When Ba2BiF8 (space group Imm2) is calculated with r2SCAN, the hole mass (along b) is 7.1 m_e, the hole mass (along a) is 29 m_e and the hole mass (along c) is 42 m_e.
We ran r²SCAN+U on Mn2PaNbO8 (space group P1) and found that its hole mass (at 19° from the normal to the bc plane) is 6.0 m_e, its hole mass (at 12° from b) is 7.3 m_e and its hole mass (at 20° from c) is 13 m_e.